First-principles data

Cu2Se3 (Pmma), (211)-oriented surface by r2SCAN => work function 5.38 eV
GaSc2P (Cmcm), (111)-oriented surface by r2SCAN+rVV10 => work function 4.04 eV
Pb3Zr5 (P6_3/mcm), (10-12)-oriented surface by r2SCAN => work function 4.02 eV
Mn2Ir (Cmmm), (111) surface by r2SCAN => work function 4.25 eV
GaDy4S2 (Cmcm), (011)-oriented surface by r2SCAN => work function 2.70 eV
Sm-type Li, (10-17)-oriented surface by r2SCAN+rVV10 => work function 3.04 eV; vs measured: Li (phase not stated): work function 2.9 eV (polycrystal, flagged as not well substantiated, field emission)
Y2Mn5Co12 (R-3m), (10-11) surface by r2SCAN => work function 3.71 eV
CdSb2 (P-3m1), (11-22) surface by r2SCAN+D4 => work function 4.59 eV
Ge5Te6 (R-3m), (0001)-oriented surface by PBEsol => work function 4.87 eV
SnMnCo2 (Fm-3m), (331)-oriented surface by r2SCAN => work function 4.28 eV
Bi2TlTe (P4/mmm), (111)-oriented surface by r2SCAN+rVV10 => work function 4.39 eV
Pd2Rh7La3 (R-3m), (01-12)-oriented surface by r2SCAN => work function 3.72 eV
Pb3Y5 (P6_3/mcm), (11-22)-oriented surface by r2SCAN => work function 3.37 eV
YNiC (P42/mmc), (113) surface, no spin by r2SCAN => work function 2.91 eV
Zr3AlN (Cmcm), (010) surface by r2SCAN => work function 3.81 eV
CsCl-type AgLi, (111)-oriented surface by r2SCAN => work function 3.40 eV
IrMo5V6 (Immm), (112)-oriented surface by r2SCAN => work function 4.12 eV
Sc4Th (Cmmm), (150)-oriented surface by r2SCAN => work function 3.58 eV
RhNiB (Pnma), (110)-oriented surface, NSP calculation by r2SCAN => work function 4.89 eV
IrLa3 (Pnma), (001)-oriented surface by r2SCAN => work function 2.95 eV
Ti4GeN2 (Cmcm), (130)-oriented surface by PBEsol => work function 3.85 eV
Ta5Al3C (P63/mcm), (10-10) surface by r2SCAN => work function 4.56 eV
Tc8Co (I4/mmm), (211) surface by r2SCAN => work function 4.61 eV
In3Pd2Sc3 (P-62m), (10-10)-oriented surface by r2SCAN => work function 4.01 eV